Computed values

LiCo2Rh (space group P4/mmm) / DFT-r2SCAN / V/N 12.0 Å³ per atom
Sn4As2Se (space group P-3m1) / r2SCAN+rVV10 / ρ 6.49 g/cm^3 / decomposition energy (negative if stable) 28 meV atom⁻¹ / cohesive energy (E_coh) 3.41 eV/atom / density of states at the Fermi energy 0.22 per eV per atom
La3Ni4 (space group Cmcm), (001) surface, no spin / DFT-r2SCAN / surface energy per unit area 0.78 J m-2
Nb3Mn2Pd (space group I41/amd) / DFT-r2SCAN / formation enthalpy -0.03 eV/atom
Rb5ZnGeBr3 (space group Cmcm) / DFT-r2SCAN / calculated minimum direct band gap 0.70 eV
Li4IrO4 (space group I4/m) / r2SCAN, with HSE06's ε∞ / highest zone-centre vibrational frequency including the LO shift 767 1/cm
CaFe10O16 (space group C222_1) / r2SCAN+U / ρ 4.68 g/cm^3 / decomposition energy (negative if stable) 38 meV atom⁻¹
Y3Si6N11 (space group P4bm) / DFT-HSE06 / calculated minimum direct band gap 4.34 eV
ZnHfRuO6 (space group P-421m) / r2SCAN+rVV10 (remark: the magnetic order is undecided) / magnetization M 0.22 μB/atom
TiGeNOF9 (space group P2_13) / DFT-r2SCAN / ρ 2.94 g/cm^3 / decomposition energy (negative if stable) -23 meV atom⁻¹ / cohesive energy (E_coh) 4.33 eV/atom
Y2MoN4 (space group Pnma) / DFT-r2SCAN / ρ 5.28 g/cm^3 / decomposition energy (negative if stable) 8 meV atom⁻¹ / cohesive energy (E_coh) 6.07 eV/atom
Sc8CrCo15 (space group R-3m) / DFT-r2SCAN / V/N 13.9 Å³ per atom